First-principles data

According to r²SCAN, NiCu₃ (Pmmm, orthorhombic) has a cell volume per atom of 11 Å³ per atom.